DFT results

Task: estimate the PET-OMat-S (machine-learned potential) result for In₂AlGaP₂As₂ (space group #1).
Answer: ΔE vs. P2 order 5.043 meV/atom